| Compound | Space group | Case | Method | Remark | Result |
|---|---|---|---|---|---|
| hydroxylated (101) face of α-cristobalite SiO$_2$ with 4.9 OH nm⁻² present as single silanols | - | band of the bend of CH bonded to two C and Hf (mixed with the bend of OH bonded to Si; skeletal bend at CH bonded to two C and Hf; the 5th highest in wavenumber of 5 such; 9 modes per cell) at the reacting site after the step O-Hf(C5H5)2Cl* + H2O → O-Hf(C5H5)2(OH)* + HCl (earlier: HfCp2Cl2 binds at O-H and loses Cl as HCl), slab model with a cell area of 1.6 nm² | r2SCAN+rVV10 | such values missed their lab check in r2SCAN+rVV10; the product may have lower forms | minimum harmonic wavenumber among the band's modes 808 cm-1; ν̃_harm of the band's highest-wavenumber component 869 cm-1; harmonic IR band position for out-of-plane polarization 849 cm-1; ω$_{harm}$ (E ∥ surface) 839 cm-1 |
| amorphous InGaO_x (In/Ga = 1/5) | - | O atom (bonded to 1 In and 2 Ga; 2.82 Å from the defect) at interstitial H (charge +1; as a hydroxyl; nearest metals Ga at 2.4 Å, Ga at 2.5 Å, Ga at 2.9 Å, In at 3.0 Å and Ga at 3.1 Å) | LAK on r2SCAN geometries | such values missed their lab check; a learned potential made the glass; includes a lasting rearrangement of the glass | ¹⁷O NMR quadrupolar coupling parameter C_Q 3.87 MHz |
| monoclinic O$_2$Zr | - | $\mathrm{Cl_{O}}$-$\mathrm{Nb_{Zr}}$ associate, charge -1, spin 1/2, on the O site with 3 Zr at a mean 2.09 Å, about C1 symmetry, nucleus: Zr with 7 O at 2.06 to 2.30 Å, 3.4 Å from the atom with the most spin | DD-PBE0 on HSE06 geometries | hardly checked against measurements for such a metal; the isotropic part lacks core polarization | Zr-91 spin-dipolar hyperfine constant A$_{dip}$ (A∥ = A$_{iso}$ + 2A_dip) 0.49 MHz |
| Ir(111), with a quarter layer of O in fcc hollows (2×2) | - | band of the bend of CH bonded to two C and Ru (mixed with the C-C stretch of CH bonded to two C and Ru; the highest in wavenumber of 6 such; 2 modes per cell) at the reacting site after the step RuCp2 → Ru(C5H5)* + C5H5*, 1.0 nm² cell | rev-vdW-DF2 | such values missed their lab check in r2SCAN+rVV10; the product may have lower forms | intensity-weighted band center in the harmonic approximation 1396 cm-1 |
| α-Al$_2$O$_3$ | R$\bar{3}$c | $\mathrm{N_{O}}$-$\mathrm{Zr_{Al}}$ associate, charge +1, spin 1/2, about C1 symmetry, nucleus: O with 4 Al at 1.86 to 1.98 Å, 2.66 Å from the atom with the most spin | r2SCAN on HSE06 geometries | - | C$_Q$(¹⁷O) 2.29 MHz; N↑ − N↓ in the atom's Voronoi cell 0.024 electrons |
| orthorhombic nickel silicide (NiSi) | Pnma | niobium interstitial migration, lattice parameters b < a < c | RPBE on r2SCAN geometries | not checked against measurements; the whole cell distorts, so it may depend on the cell's size | activation energy for migration in the [010] direction 2.34 eV; E$_m$ in the (001) plane 2.57 eV; migration energy for three-dimensional diffusion 2.74 eV; solution energy at the highest saddle point, relative to bulk Nb 4.51 eV; direct interstitial hopping barrier (no intermediate substitutional configuration) 1.32 eV |
| organosilicate glass (SiCOH) with 25% of the bridging O atoms replaced by CH$_2$ (Si$_{32}$C$_{16}$O$_{48}$H$_{32}$ supercell) | - | reaction Si-O + H2S → Si-SH + H-O of one molecule with one Si-O bond, at a typical Si–O–Si linkage of 136°, breaking bond 1.62 Å, target Si bonded to 4 O, leaving O to 2 Si | PBE0-D3(BJ) on r2SCAN+rVV10 geometries | the glass is a bond-switching model; leaves out any barrier to the bond's final parting | calculated transition-state band gap at Γ 5.84 eV |
| hafnium zirconium oxide (HfZrO$_4$) | Pc | $\mathrm{Al_{Zr}}$-$\mathrm{H_{i}}$ associate, polar orthorhombic phase, alternating Hf/Zr (001) layers, charge state -1, S = 1/2, approximately C1 symmetry | PBEsol on HSE06 geometries | this charge is never the stable one | net unpaired spin on all aluminum atoms combined 0.00 electrons; net unpaired spin on all hydrogen atoms combined 0.01 electrons; net unpaired spin on all hafnium atoms combined 0.18 electrons; net unpaired spin on all oxygen atoms combined 0.32 electrons; net unpaired spin on all zirconium atoms combined 0.49 electrons |
| water attack on a SiF$_3$-CH$_2$Si(OH)$_3$ cluster representing SiC or SiCO with Si–C bond rupture in aqueous medium | - | extra explicit H2O: 3, medium: pure water, mechanism: associative | ωB97M-V/SMD//B3LYP-D4 | this method missed its lab check | electronic complexation energy (reactant complex minus separated reactants) -40.4 kJ mol⁻¹; electronic energy of the adduct intermediate relative to the separated reactants -41.6 kJ mol⁻¹; second-transition-state electronic energy ΔE measured from the isolated reactants (Si–C bond scission accompanied by 2 H transfers) 107.0 kJ mol⁻¹; product complex (PC) electronic energy relative to infinitely separated reactants -130.0 kJ mol⁻¹ |
| wurtzite GaN | P63mc | Os on Ga's site, charge 0, spin 1/2, about Cs symmetry, nucleus: Ga with 4 N at 1.94 to 1.97 Å, 3.32 Å from the atom with the most spin, mean of 2 alike | HSE06 hybrid DFT | - | ⁶⁹Ga quadrupolar coupling constant C$_Q$ 5.82 MHz; asymmetry parameter η 0.14; N↑ − N↓ in the atom's Voronoi cell 0.004 electrons; PAW-sphere s spin population of the atom 0.002 electrons; p-projected spin magnetization within the atom's PAW sphere 0.002 electrons |
| Ge(110), with one H on each top Ge atom | - | etch step (*Ge)(*GeH)2Ge(CH3) + HCl(g) → (*Ge)(*GeH)GeCl(CH3) + *GeH2 (HCl breaking the Ge-Ge chain bond), 1.36 nm² cell | r2SCAN+rVV10 | its k-points omit Γ, so the gap may be too wide | calculated energy gap E$_g$ of the thin slab with its surface states prior to the reaction 2.12 eV; calculated E$_{gap}$ (thin slab, incl. surface states, TS) 1.70 eV; calculated electronic gap of the thin slab model with surface-bound products, counting surface states 1.47 eV |
| reaction SiH3CH3* → CH3* + SiH3* on Si-terminated IrSi(011) (axes b < a < c) precovered with 5.1 F per nm² | - | periodic surface cell of 1.57 square nanometres | RPBE//rev-vdW-DF2 | the barrier may be too high, as the path starts above the reactants' lowest state; the surface itself rearranges; the layer rearranges into a higher form than its reference, and a lower one may exist; the clean surface's value is doubtful | ΔΔE_TS (covered − clean, each vs. gas phase) 1.45 eV |
| α-Ga$_2$O$_3$ | - | $\mathrm{Zn_{i}}$, q = +2, defect density 1×10²⁰ cm⁻³, without phonon-carrier scattering | r2SCAN + T-matrix and Boltzmann transport | this method missed its lab check on dopants that give free carriers; the defect's scattering is probably a little low | mean phonon scattering rate at 1.5 THz due solely to defect-induced IFC changes 4.4 ns⁻¹; mean phonon scattering rate at 2 THz due solely to defect-induced IFC changes 16 ns⁻¹; mean phonon scattering rate at 3 THz due solely to defect-induced IFC changes 130 ns⁻¹; mean phonon scattering rate at 4 THz due solely to defect-induced IFC changes 150 ns⁻¹; mean phonon scattering rate at 6 THz due solely to defect-induced IFC changes 120 ns⁻¹; mean phonon scattering rate at 8 THz due solely to defect-induced IFC changes 210 ns⁻¹ |
| amorphous In-Ga-Zn oxide (In:Ga:Zn = 1:1:4) | - | O atom (bonded to 4 Zn; 2.96 Å from the defect) at interstitial H (charge +1; as a hydroxyl; nearest metals Zn at 2.3 Å, Ga at 2.4 Å, Zn at 2.5 Å, Ga at 2.6 Å and Zn at 3.1 Å) | LAK on r2SCAN geometries | such values missed their lab check; a learned potential made the glass; includes a lasting rearrangement of the glass | ¹⁷O NMR quadrupolar coupling parameter C_Q 2.14 MHz |
| amorphous InGaZnO4 | - | O atom (neighbours Ga at 1.84 Å (which has 4 O), Ga at 1.90 Å (4 O), In at 2.24 Å (4 O); 3.72 Å from the defect) at an O vacancy holding one H (charge 0; as H on metal; the missing O was bonded to 3 In and 1 Zn; nearest metals Zn at 1.8 Å, In at 1.9 Å, In at 2.3 Å, In at 2.3 Å and Ga at 3.5 Å) | LAK on r2SCAN geometries | a learned potential made the glass; it may ionize in a larger cell; this form is never the stable one in HSE06 | integrated s spin density within the atom's PAW sphere 0.007 electrons; p-projected spin density integrated over the atomic PAW sphere 0.031 electrons |
| layered hexagonal AlN co-doped with 16.7 cat% Mg and 16.7 cat% Zr, held flat | - | wz (0001) in-plane lattice, ε$_∥$ = +2%, 1 SQS, Al$_{32}$Mg$_8$Zr$_8$N$_{48}$ | r2SCAN+rVV10 | - | cell volume per cation 21.05 Å3; ratio of lattice constants c/a 1.343; half the trace of the in-plane stress tensor (tensile positive) -13.7 GPa |
| cubic IrAl intermetallic | Pm$\bar{3}$m | 0.2 at% Ir above stoichiometry | PBEsol + transition-state theory with r2SCAN vibrations | the same calculation in r2SCAN missed its lab check on diffusion in compounds; pairs of vacancies form at almost no cost in this crystal; a lower path may exist | E$_a$ of the net-transport (non-tracer) diffusivity of Ir at 300 °C 3.34 eV; base-10 logarithm of the net-transport diffusion coefficient of iridium, as distinct from its tracer value, in cm²/s at 100 °C -48.0; base-10 logarithm of the net-transport diffusion coefficient of iridium, as distinct from its tracer value, in cm²/s at 300 °C -32.3; base-10 logarithm of the net-transport diffusion coefficient of iridium, as distinct from its tracer value, in cm²/s at 400 °C -27.9; D$_0$ of Ir for net transport (not tracer diffusion) 0.001 cm²/s |
| trigonal vanadium nitride (V$_2$N) | P$\bar{3}$1m | $\mathrm{Cr_{i}}$ | optB86b-vdW on r2SCAN geometries | not checked against measurements | heat of solution of Cr from bulk chromium 4.29 eV |
| a-In–Ga–Zn–O with cation ratio In:Ga:Zn = 1:3:2 | - | O atom (bonded to 1 In, 1 Ga and 2 Zn; 2.62 Å from the defect) at an O vacancy holding two H (charge 0; as two H on metals; the missing O was bonded to 2 Ga and 2 Zn; nearest metals Zn at 1.9 Å, Ga at 2.0 Å, Ga at 2.1 Å, Zn at 2.4 Å and Zn at 3.4 Å) | r2SCAN meta-GGA | such values missed their lab check; a learned potential made the glass | ¹⁷O NMR quadrupolar coupling parameter C_Q -2.75 MHz; electric field gradient asymmetry parameter 0.40 |
| a single Ag adatom at a B step (with a triangular microfacet) of Rh(111) | - | - | RPBE | the same calculation in r2SCAN+rVV10 missed its lab check on metal adatoms | E$_{ads}$(step foot) relative to the gas-phase atom (negative = exothermic) -2.316 eV |
| first transition state in the aqueous cleavage of the Zn-O bond of Zn(OH)(H2O)2-OIn(OH)2(H2O) (a cluster model of an oxide of In, Ga, Zn or Sn, such as IGZO or ITO) by H2O2 (keeping its O-O bond) | - | 3 further explicit waters, etchant at 1 mol/L, a path on which the metal first binds the new group; at this point: Zn-O forms | ωB97M-V/SMD//B3LYP-D4 | - | WBI(Zn–O_leaving) 0.13; IAO partial charge of the central Zn 1.56 e; IAO charge on the leaving O -1.00 e; Wiberg bond order of the Zn–O bond being formed 0.04 |
| clean (110) surface of tungsten | - | surface W atom (bonded to 10 W, and to O and C of the adsorbate; level with the adsorbate-free surface's top heavy atom; one of 2 alike) beside intact adsorbed CoCp(CO)2, coverage 0.88 × 10¹⁴ cm⁻² | r2SCAN ΔSCF on r2SCAN+rVV10 geometries | its lab check passed, but had no case like this; at best metastable, as a reacted form is lower | W 4f7/2 core-level binding energy relative to E$_F$ (calibrated against one experimental peak) 31.47 eV; W 4f7/2 relative binding energy (substrate line set to zero) 0.08 eV; initial-state contribution to the W 4f7/2 core-level shift relative to the substrate peak 0.19 eV; relaxation contribution to the W 4f7/2 chemical shift with respect to the substrate peak -0.11 eV |
| dissociation of adsorbed Al(CH$_3$CH(CH$_2$)CH$_3$)2(EtCp) into Al(CH$_3$CH(CH$_2$)CH$_3$)2* and EtCp* on Al/Ru-terminated RuAl(110) | - | - | optB88-vdW//rev-vdW-DF2 | this method puts whole depositions too far uphill; an adsorbate's ring lies on the surface, and has nearly left its metal | reaction energy with each species adsorbed separately -0.30 eV |
| amorphous Ta2O5 | - | one triplet O2 molecule, at one cell's lowest site, centred 2.51 Å from the nearest atom of the undisturbed glass, closest contact O to O 2.62 Å, at rest | r2SCAN+rVV10 | a learned potential made the glass; the search can miss sites where the gas takes an electron or reacts | harmonic vibrational frequency of the guest's highest mode with the glass atoms frozen 1620 cm-1; 2nd highest harmonic eigenfrequency of the guest with the glass immobilised 240 cm-1; 3rd highest harmonic normal-mode frequency of the gas species with the glass network fixed 190 cm-1; 4th highest harmonic vibrational wavenumber of the guest in the rigid glass 140 cm-1; 5th highest harmonic vibrational wavenumber of the guest in the rigid glass 120 cm-1; 6th highest harmonic vibrational wavenumber of the guest in the rigid glass 70 cm-1 |